When orthorhombic MgSc2S4 in Imma is calculated with DFT-r2SCAN, the net magnetization is 0.00 Bohr magnetons per atom. We ran r2SCAN+rVV10 on monoclinic In2SnO4 in P21/c and found that its ρ is 6.76 g/cm³, its decomposition energy ΔEd (compound minus competing phases) is 57 meV per atom and its atomization energy per atom is 4.60 eV per atom. We ran DFT-HSE06 on SrCaHf2O6 in Pmc21 and found that its calculated energy gap is 6.01 eV. When orthorhombic Bi2GeS5 in Pbca is calculated with r2SCAN+rVV10, the net magnetization is 0.00 Bohr magnetons per atom. We ran DFT-HSE06 on orthorhombic SrZrO3 in Pnma and found that its calculated energy gap is 5.31 eV. When tetragonal SrZnSn5 in I4/mmm is calculated with DFT-r2SCAN, the ρ is 6.15 g/cm³, the decomposition energy ΔEd (compound minus competing phases) is 136 meV per atom, the atomization energy per atom is 2.93 eV per atom and the total density of states (TDOS) at EF is 0.37 per eV per atom. When MgCrSi in P4/nmm is calculated with time-dependent r2SCAN, the position of the main maximum of −Im(1/ε) in TD-DFT is 16.5 eV. When orthorhombic Ti3SiO6 in Cmcm is calculated with r2SCAN+U, the ρ is 4.14 g/cm³. When Ta2NiO4Se2 in Pmm2 is calculated with r2SCAN+rVV10, the E_form is -2.12 eV per atom. We ran DFT-r2SCAN on orthorhombic Fe3Al2B2 in Cmmm (remark: the magnetic order is undecided) and found that its maximum local magnetic moment is 1.78 Bohr magnetons, its net magnetization is 0.00 T, its Fermi-level spin polarization magnitude is 0.00 % and its lowest energy among non-FM spin configurations, referenced to FM is -1 meV per magnetic atom. When monoclinic Mn2Ni3Ga in C2/m is calculated with DFT-r2SCAN, the net magnetization is 1.58 Bohr magnetons per atom. We ran r2SCAN+rVV10 on cubic CoS in F-43m and found that its ρ is 4.34 g/cm³ and its atomization energy per atom is 4.53 eV per atom. In the lab, CoS (P63/mmc) shows a density of 5.45 g/cm³ (sulfur-rich CoS1+x, x = 0.04-0.13) and a cohesive energy of 4.1 eV per atom.